When strontium cobalt tungstate (Sr₂CoWO₆) in P2₁/c is calculated with r2SCAN+U, the maximum phonon frequency is 837 1/cm, the average phonon frequency ⟨ω⟩ is 316 1/cm, the Debye temperature Θ$_D$ based on the mean phonon frequency ⟨ω⟩ is 607 K, the width of the widest forbidden frequency range between phonon bands is 88 1/cm, the zero-point vibrational energy is 58.8 meV atom⁻¹ and the c$_V$(298 K) is 0.389 J g⁻¹ K⁻¹. When Ca$_{11}$Fe$_2$N$_{10}$ in Cm is calculated with DFT-r2SCAN, the maximum phonon frequency is 833 1/cm, the zone-center wavenumber ν$_{LO}$ of the highest longitudinal mode is 825 1/cm, the average phonon frequency ⟨ω⟩ is 309 1/cm, the Debye temperature Θ$_D$ based on the mean phonon frequency ⟨ω⟩ is 593 K, the width of the widest forbidden frequency range between phonon bands is 189 1/cm and the zero-point vibrational energy is 57.5 meV atom⁻¹. We ran DFT-r2SCAN on YAB (YAl$_3$(BO$_3$)$_4$) and found that its maximum phonon frequency is 1467 1/cm, its zone-center wavenumber ν$_{LO}$ of the highest longitudinal mode is 1467 1/cm, its average phonon frequency ⟨ω⟩ is 587 1/cm, its Debye temperature Θ$_D$ based on the mean phonon frequency ⟨ω⟩ is 1125 K, its width of the widest forbidden frequency range between phonon bands is 198 1/cm and its zero-point vibrational energy is 109.1 meV atom⁻¹. Experiment gives YAl3(BO3)4 (R32) a Debye temperature of 820 K (calorimetric, approximate value, from 1.5-25 K data, specific heat). When MnPt$_3$Se$_8$ in R-3m is calculated with r2SCAN+rVV10 (remark: may be too low, without LO-TO splitting), the maximum phonon frequency is 275 1/cm. We ran DFT-r2SCAN on W2N in P63/mmc and found that its maximum phonon frequency is 609 1/cm, its average phonon frequency ⟨ω⟩ is 285 1/cm, its Debye temperature Θ$_D$ based on the mean phonon frequency ⟨ω⟩ is 547 K, its width of the widest forbidden frequency range between phonon bands is 215 1/cm, its zero-point vibrational energy is 53.0 meV atom⁻¹ and its c$_V$(298 K) is 0.163 J g⁻¹ K⁻¹. We ran r2SCAN+rVV10 on BaErAgSe$_3$ in Cmcm and found that its maximum phonon frequency is 199 1/cm, its zone-center wavenumber ν$_{LO}$ of the highest longitudinal mode is 199 1/cm, its average phonon frequency ⟨ω⟩ is 114 1/cm, its Debye temperature Θ$_D$ based on the mean phonon frequency ⟨ω⟩ is 218 K, its width of the widest forbidden frequency range between phonon bands is 0 1/cm and its zero-point vibrational energy is 21.1 meV atom⁻¹. When AgCd$_2$InS$_4$ in Cm is calculated with r2SCAN+rVV10, the maximum phonon frequency is 347 1/cm, the zone-center wavenumber ν$_{LO}$ of the highest longitudinal mode is 343 1/cm, the average phonon frequency ⟨ω⟩ is 173 1/cm, the Debye temperature Θ$_D$ based on the mean phonon frequency ⟨ω⟩ is 331 K, the width of the widest forbidden frequency range between phonon bands is 66 1/cm and the zero-point vibrational energy is 32.1 meV atom⁻¹. When YPtP in P-6m2 is calculated with DFT-r2SCAN, the maximum phonon frequency is 377 1/cm, the average phonon frequency ⟨ω⟩ is 169 1/cm, the Debye temperature Θ$_D$ based on the mean phonon frequency ⟨ω⟩ is 324 K, the width of the widest forbidden frequency range between phonon bands is 102 1/cm, the zero-point vibrational energy is 31.4 meV atom⁻¹ and the c$_V$(298 K) is 0.221 J g⁻¹ K⁻¹. We ran DFT-r2SCAN on YSF in Pnma and found that its maximum phonon frequency is 477 1/cm, its average phonon frequency ⟨ω⟩ is 226 1/cm, its Debye temperature Θ$_D$ based on the mean phonon frequency ⟨ω⟩ is 433 K, its width of the widest forbidden frequency range between phonon bands is 0 1/cm, its zero-point vibrational energy is 41.9 meV atom⁻¹ and its c$_V$(298 K) is 0.477 J g⁻¹ K⁻¹. We ran r2SCAN+rVV10 on SrGe2P2 in R-3m (remark: may be too low, without LO-TO splitting) and found that its maximum phonon frequency is 319 1/cm. We ran DFT-r2SCAN on Ga$_2$GeO$_4$ in Ama2 and found that its maximum phonon frequency is 916 1/cm, its zone-center wavenumber ν$_{LO}$ of the highest longitudinal mode is 916 1/cm, its average phonon frequency ⟨ω⟩ is 356 1/cm, its Debye temperature Θ$_D$ based on the mean phonon frequency ⟨ω⟩ is 683 K, its width of the widest forbidden frequency range between phonon bands is 144 1/cm and its zero-point vibrational energy is 66.2 meV atom⁻¹. We ran DFT-r2SCAN on CaTi$_4$(AsO$_4$)$_6$ in R-3 and found that its maximum phonon frequency is 1028 1/cm, its zone-center wavenumber ν$_{LO}$ of the highest longitudinal mode is 1028 1/cm, its average phonon frequency ⟨ω⟩ is 414 1/cm, its Debye temperature Θ$_D$ based on the mean phonon frequency ⟨ω⟩ is 795 K, its width of the widest forbidden frequency range between phonon bands is 228 1/cm and its zero-point vibrational energy is 77.0 meV atom⁻¹. When KSn(C$_2$O$_4$)F in P2$_1$/c is calculated with r2SCAN+rVV10, the maximum phonon frequency is 1748 1/cm, the zone-center wavenumber ν$_{LO}$ of the highest longitudinal mode is 1748 1/cm, the average phonon frequency ⟨ω⟩ is 486 1/cm, the Debye temperature Θ$_D$ based on the mean phonon frequency ⟨ω⟩ is 932 K, the width of the widest forbidden frequency range between phonon bands is 372 1/cm and the zero-point vibrational energy is 90.4 meV atom⁻¹. We ran r2SCAN+rVV10 on MgSn$_4$Te$_5$ in R-3m (remark: may be too low, without LO-TO splitting) and found that its maximum phonon frequency is 222 1/cm. We ran DFT-r2SCAN on CaReO4Cl·2H2O in Cmcm (remark: has imaginary modes) and found that its maximum phonon frequency is 3498 1/cm and its zone-center wavenumber ν$_{LO}$ of the highest longitudinal mode is 3498 1/cm. We ran r2SCAN+U on TiTa2O6 in P42/mnm and found that its maximum phonon frequency is 819 1/cm, its average phonon frequency ⟨ω⟩ is 354 1/cm, its Debye temperature Θ$_D$ based on the mean phonon frequency ⟨ω⟩ is 679 K, its width of the widest forbidden frequency range between phonon bands is 0 1/cm, its zero-point vibrational energy is 65.8 meV atom⁻¹ and its c$_V$(298 K) is 0.341 J g⁻¹ K⁻¹.